Simulation summary

With r²SCAN+rVV10, we obtain for SiMe3Cl adsorbed on chlorinated monoclinic HfO2(-111), with 2.3 terminal Cl and 6.9 bridging Cl per nm² (molecular adsorption, coverage 0.76 nm⁻²) a shortest adsorbate-surface Cl···Cl contact (non-bonded) of 3.45 Å and a largest-magnitude change in Si-Cl bond length on adsorption (signed) of 0.012 Å.

With r²SCAN+rVV10, we obtain for SiCl4 adsorbate on Si(111) with a complete Si–Cl termination layer (molecular adsorption, coverage 0.87 nm⁻²) a shortest adsorbate-surface Cl···Cl contact (non-bonded) of 3.67 Å and a largest-magnitude change in Si-Cl bond length on adsorption (signed) of 0.001 Å.